First-principles data

| compound | symmetry | case | functional | remark | result |
|---|---|---|---|---|---|
| Cu3SbTeS3 | Cm, monoclinic | - | GAM | doubtful: it includes the strain energy of another functional's geometry | alloy formation enthalpy from the I-42m parent compounds Cu3SbS4 and Cu3SbTe4 39.82 meV atom⁻¹ |
| Al3B5N5P3 | Cm, monoclinic | two-dimensional structure, 1-layer | DFT-LDA | doubtful: it includes the strain energy of another functional's geometry | formation energy per atom -0.7 eV atom⁻¹ |